We ran DFT (PBEsol) on FeIrPt6 (I4/mmm, tetragonal) (-1% biaxial strain in the (001) plane) and found that its magnetic moment is 0.55 μB per atom.
When CaF6Mn (Fm-3m, cubic) is calculated with OFR2, the volume per atom is 16.4 Å^3/atom.
In the lab, UO3 (Pm-3m) shows a density of 6.67 g/cm³ (δ, X-ray) and a = 4.156 Å (ReO3 type). We ran hybrid DFT (HSE06) on UO3 (Pm-3m) and found that its mass density is 6.852 g/cm3, its nearest-neighbor distance averaged over all atoms is 2.054 Å, its lattice parameter a is 4.108 Å and its shortest distance between uranium and a neighbouring atom is 2.054 Å.
Experimentally, B2Ti (P6/mmm) has a formation enthalpy of -328 kJ/mol (298 K, calorimetry). We ran RPA@PBEsol on AlB2-type B2Ti (remark: doubtful: it includes the strain energy of another functional's geometry) and found that its formation enthalpy is -1.06 eV per atom.